## AgNiCr2 (P4/mmm)
PET-OMat-S (machine-learned potential) results
volume: 13 Å³/atom

## Ga2InSb3 (Imm2)
r²SCAN results
volume: 31 Å³/atom